Simulation summary

Q: What does HSE06 give for Sn3BaSb2 (C2/m, monoclinic)?
A: The calculated band gap with spin-orbit coupling is 0.00 eV.

Task: estimate the r2SCAN+U result for Os2CoBa4O12 (R-3m, rhombohedral).
Answer: calculated band gap with spin-orbit coupling 0.00 eV

Q: What does r2SCAN give for Pd3TiCa2Sb4 (P-4m2, tetragonal)?
A: The calculated band gap with spin-orbit coupling is 0.00 eV.

Q: What does HSE06 give for BiAu3 (Pmmn, orthorhombic)?
A: The calculated band gap with spin-orbit coupling is 0.00 eV.

Q: What does r2SCAN give for IrNi14Mg (Amm2, orthorhombic)?
A: The calculated band gap with spin-orbit coupling is 0.00 eV.

Task: estimate the r2SCAN result for PdSbF6 (Fm-3m, cubic).
Answer: calculated band gap with spin-orbit coupling 0.00 eV

Q: What does r2SCAN give for SnCeLi2S4 (P2/m, monoclinic)?
A: The calculated band gap with spin-orbit coupling is 0.00 eV.

Task: estimate the r2SCAN result for InAuHf2 (P4/mmm, tetragonal).
Answer: calculated band gap with spin-orbit coupling 0.00 eV